First-principles data

HSE06 predicts that MgNbGa2 (P4/mmm) has a density of states N(E) averaged over approximately EF ± 0.4 eV of 0.385 states/eV per atom. PBEsol+D3(BJ) gives Sr2Na4Se3S (Cm) a mh* (harmonic average over directions) of 0.680 m_0. LDA predicts that neutral Ag on the Au site (10-fold site) in Au7Ag2In2 (C2/m) (33-atom cell, chemical potentials of the pure elements) (remark: doubtful: it includes the strain energy of another functional's geometry) has a defect formation enthalpy ΔHf of 0.20 eV. MACE-MPA-0 (machine-learned potential) gives K2Ir2Te3Se (Cm) a mean atomic volume of 27.2 Å³/atom. DD-PBE0 gives a Sb-for-Mg substitution in Mg2Cd3STe4 (Cm) (site fraction 1/6) a calculated maximum bandgap in the neighbourhood of the Fermi energy of 1.001 eV, a calculated energy of the lowest unoccupied state relative to the highest occupied state of 1.001 eV, a net spin magnetic moment per cell of 1 Bohr magnetons and a highest spin magnetic moment among all atomic sites of 0.446 Bohr magnetons. r²SCAN+D4 predicts that CdHgZn3Te5 (R3m) has a me* of 0.08 m_0. rVV10 gives P substituting for Se (site 3 of 7) in Ga5Al3Se7S (P3m1) (3.57% P) a calculated energy of the lowest unoccupied state relative to the highest occupied state of 0.000 eV. PBEsol gives Y3PbGeSi2 (P-1) a heat of formation of -0.70 eV per atom.